Computed values

We ran HSE06 on an O vacancy near the interface of amorphous SiO2 on β-Ga2O3(010) (4.3 Å into the amorphous SiO2 from interface 1, at a site bonded to 2 Si) (remark: one site in one model; a nearby site is lower; a lower state of another sort isn't counted; not converged with the cell's size; this method missed its lab check) and found that its (+2/0) charge-state transition level above the valence-band edge of β-Ga2O3 is 2.28 eV, its transition level below conduction band of β-Ga2O3 (+2/0) is 1.91 eV, its thermodynamic transition level ε(+2/0) relative to the valence band maximum of amorphous SiO2 is 2.63 eV and its E_c − E(+2/0), amorphous SiO2 is 4.84 eV.

When a near-interface O vacancy complexed with 2 H atoms at a-Al2O3/β-Ga2O3(-201) (3.3 Å into β-Ga2O3 from interface 1) is calculated with TASK (remark: one site in one model; a metastable level in HSE06; the same calculation in HSE06 missed its lab check), the (+1/0) charge-state transition level above the valence-band edge of β-Ga2O3 is 1.94 eV.